DFT (r2SCAN) gives orthorhombic barium copper palladium oxide (Ba2Cu2PdO5) (Cmmm) a density of 6.28 g/cm³, a cohesive energy of 4.62 eV/atom and a states at Fermi level of 0.084 per eV per atom. PBEsol+DMFT at 600 K with a fixed double counting predicts that CsTi2AsTe2 (P4/mmm) (double counting: fixed, kelvin: 600) has a magnetic ions' share of the states at the poorer edge of the gap by DMFT, taken as 0 if there is no gap or a wide band sets it of 0.0 %. r2SCAN+rVV10 gives a (111) slab of cubic niobium technetium antimonide (NbTc2Sb) (Fm-3m) a surface energy of 2.70 J/m². DFT (PBE) gives orthorhombic Li2O4Sb (Imma) a volume of 11.3 Å³ per atom.